Calculated properties

formula & case & method & remark & activation barrier from the separately adsorbed reactants [eV] \\
\hline
reaction Rh(MeCp)(chd)* + H* → Rh(chd)* + MeCpH* on Rh(111) & MeCpH: 1-methylcyclopentadiene, chd: 1,3-cyclohexadiene & rev-vdW-DF2 & this method missed its lab check; the saddle is only one stage's, and another may be higher; DFT didn't follow the whole path; the saddle is mainly another motion than the bond's breaking & 0.90 \\
reaction Ru(C6H6)* + O* → Ru(cyclo[CCHCHCHCHCH])* + OH* on Ru(10-11) & - & r²SCAN+rVV10//rev-vdW-DF2 & the same calculation in rev-vdW-DF2 missed its lab check & 1.69 \\
surface reaction between IrF$_{6}$* and AlH$_{2}$* giving IrF$_{5}$* and AlH$_{2}$F* on iridium (111) & - & RPBE//rev-vdW-DF2 & a bond is so stretched that an adsorbate may be little more than its pieces; a lower path, on which other bonds change too, may exist & 0.66 \\
the reaction Mo(PhEt)2* + O* → Mo(cyclo[C(CHCH3)CHCHCHCHCH])(PhEt)* + OH* on Mo(111) & PhEt: ethylbenzene & optB88-vdW//rev-vdW-DF2 & the same calculation in rev-vdW-DF2 missed its lab check; a lower minimum lies just before the saddle & 0.30 \\
SiH$_{4}$* + Cl* → SiH$_{3}$* + HCl* on the Si-terminated C49-TiSi$_{2}$(021) surface (lattice parameters a < c < b) & - & r²SCAN+rVV10//rev-vdW-DF2 & the same calculation in rev-vdW-DF2 missed its lab check; DFT didn't follow the whole path & 1.01 \\